Task: estimate the r²SCAN result for a Zn atom (bonded to 4 O; 2.51 Å from the defect) at interstitial H (charge +1; as a hydroxyl; nearest metals Zn at 2.3 Å, Zn at 2.4 Å, Zn at 2.5 Å, In at 2.5 Å and In at 2.7 Å) in a-InGaZnO4 (remark: such values missed their lab check; a learned potential made the glass; the sign means little, as η is near 1).
Answer: ⁶⁷Zn quadrupolar coupling constant C_Q 15.6 MHz and quadrupolar asymmetry 0.93